First-principles data

zinc monoxide | DFT-r2SCAN | average electron effective mass 0.21 m_0 [expt.: electron mass 0.24 m_e (wurtzite)]